Compound	Space group	Theory	Volume [Å^3/atom]
ZnSn2MgO4	Imm2	rev-vdW-DF2	17.1